{"compound": "amorphous SiO₂ after drying, with 1.4 free OH/nm² and exposed, strained Si centers", "system": "N atom (bonded to 2 C and Si, and to Si of the surface) of intact adsorbed SiMe3(NEt2), coverage 0.69 per nm²", "method": "HSE06 ΔSCF on r²SCAN+rVV10 geometries", "remark": "not checked against measurements; one small patch, and a learned potential made the glass; the surface is metastable, as it has a lower form", "core-level N 1s binding-energy shift (relative to N bonded to 2 C and Si in gaseous SiMe3(NEt2)) [eV]": 2.51}